[PBE+D3(BJ)] ordered SnS0.25Se1.75 in Pm, No. 6, 2D form, 1 layer thick: mean NN distance = 2.690 Å, geometric thickness (center to center of the outermost atoms) = 3.282 Å, a = 3.815 Å, lattice parameter b = 13.16 Å
[GGA-PBE] FeSi-type RuSi in P213, (001) surface, 9.5 Å film: mean NN distance = 2.423 Å, geometric slab thickness excluding atomic radii = 7.835 Å, closest atom–atom distance = 2.399 Å
[GGA-PBE] ordered GeS0.2Te0.8 in Cm, No. 8, (010) slab, 6.2 Å thick: mean NN distance = 2.613 Å, geometric slab thickness excluding atomic radii = 4.188 Å, closest atom–atom distance = 2.238 Å
[GGA-PBEsol] CoB in Pnma, (100) surface, 5.1 Å film: mean NN distance = 1.902 Å, geometric slab thickness excluding atomic radii = 4.006 Å, closest atom–atom distance = 1.810 Å